Calculated properties

According to PET-OMat-S (machine-learned potential), CrB-type ScSi (Cmcm, orthorhombic) (remark: without LO-TO splitting) has a top zone-centre optical mode of 382 cm^-1.
According to r2SCAN meta-GGA, GeSiO4 (Cmmm) (+3% shear strain between [001] and [100]) (remark: without LO-TO splitting) has a top zone-centre optical mode of 907 cm^-1.
According to HSE06 hybrid DFT, VCo3Al2 (P4/mmm, tetragonal) (+1.2% uniaxial strain along [001]) (remark: doubtful: the run may have ended in a false, metastable or unconverged electronic or spin state; without LO-TO splitting) has a top zone-centre optical mode of 332 cm^-1.
At the DFT (PBEsol) level, Ag2CuTaTe4 (P-42m, tetragonal) (remark: without LO-TO splitting) shows a top zone-centre optical mode of 210 cm^-1.
At the HSE06 hybrid DFT level, Ba2OsBiO6 (R-3) (remark: not the ground state; without LO-TO splitting) shows a top zone-centre optical mode of 756 cm^-1.
According to DFT (PBEsol), CsK2Br3 (I4/mmm, tetragonal) (remark: without LO-TO splitting) has a top zone-centre optical mode of 115 cm^-1.
At the DFT (PBEsol) level, alpha-VIr (Cmmm, orthorhombic) (-1% uniaxial strain along [100]) (remark: without LO-TO splitting) shows a top zone-centre optical mode of 344 cm^-1.
According to DFT (PBEsol), La3ScS (Pm-3m, cubic) (remark: without LO-TO splitting) has a top zone-centre optical mode of 340 cm^-1.
At the PET-OMAD-S (machine-learned potential) level, Pd2CuSn4 (R-3m, rhombohedral) (at 4 GPa) (remark: without LO-TO splitting) shows a top zone-centre optical mode of 246 cm^-1.
At the DFT (PBEsol) level, Cd3Se2Te (P3m1, trigonal) (+1.5% biaxial strain in the (0001) plane) (remark: without LO-TO splitting) shows a top zone-centre optical mode of 190 cm^-1.
According to DFT (PBEsol), Tl2SiSe3 (P-1) (-2.4% biaxial strain in the (001) plane, other dimensions held) (remark: without LO-TO splitting) has a top zone-centre optical mode of 448 cm^-1.
According to HSE06 hybrid DFT, ZrIr2Li (P4/mmm, tetragonal) (remark: without LO-TO splitting) has a top zone-centre optical mode of 460 cm^-1.
At the DFT (PBEsol) level, YGaH6 (R-3m, rhombohedral) (+1% biaxial strain in the (0001) plane) (remark: without LO-TO splitting) shows a top zone-centre optical mode of 1494 cm^-1.
At the HSE06 hybrid DFT level, Ta2Nb2GeSi (P4mm) (on the lattice of Ta2Zr2GeSi) (remark: without LO-TO splitting) shows a top zone-centre optical mode of 360 cm^-1.
At the HSE06 hybrid DFT level, rock-salt HfC (Fm-3m) (+1% biaxial strain in the (111) plane) (remark: without LO-TO splitting) shows a top zone-centre optical mode of 412 cm^-1.
According to r2SCAN meta-GGA, Hf2ZrTi3N6 (C2/m, monoclinic) (at 9 GPa) (remark: without LO-TO splitting) has a top zone-centre optical mode of 577 cm^-1.